First-principles data

La2Rh2Al3 (space group C2/m) was studied in r2SCAN, where its cell volume per atom equals 20.9 Å^3/atom.

Within r2SCAN, HfTi2Ta (space group P4/mmm) is found to have an abs. cross section per particle volume (small sphere in water, 400–700 nm) of 16 μm²/μm³ and an abs. cross section per particle volume (small sphere in water, 700–1350 nm) of 4.8 μm²/μm³.

Eu2YTaO7 (space group Cmcm) was studied in HSE06, where its computed Eg (direct) equals 3.16 eV.

Sr3Cu2Ag4 (space group C2/m) was studied in r2SCAN, where its (ρλ)_max (worst transport axis) equals 25.6 ×10⁻¹⁶ Ω m².

HfCuP2 (space group P4/nmm) was studied in r2SCAN, where its occupation n_5d per Hf atom equals 3.2, its DOS-weighted average of E − EF over occupied Hf 5d states equals -4.44 eV, its occupation n_3d per Cu atom equals 9.7, its DOS-weighted average of E − EF over occupied Cu 3d states equals -4.21 eV, its occupation n_3p per P atom equals 3.7 and its DOS-weighted average of E − EF over occupied P 3p states equals -5.01 eV.

Within r2SCAN, ZrPd5Zn4 (space group P4/mmm) is found to have an occupation n_4d per Zr atom of 3.0, a DOS-weighted average of E − EF over occupied Zr 4d states of -2.19 eV, an occupation n_4d per Pd atom of 9.5, a DOS-weighted average of E − EF over occupied Pd 4d states of -3.42 eV, an occupation n_3d per Zn atom of 10 and a DOS-weighted average of E − EF over occupied Zn 3d states of -7.50 eV.

ZrCoCuIn (space group F-43m) was studied in r2SCAN, where its occupation n_5s per In atom equals 1.2, its DOS-weighted average of E − EF over occupied In 5s states equals -6.87 eV, its occupation n_5p per In atom equals 2.8 and its DOS-weighted average of E − EF over occupied In 5p states equals -3.25 eV.

Within HSE06, RbRa2AtO6 (space group R-3) is found to have a computed Eg (direct) of 3.33 eV, a computed fundamental gap including spin–orbit effects of 2.98 eV and a computed smallest direct gap including spin–orbit coupling (SOC) of 3.38 eV.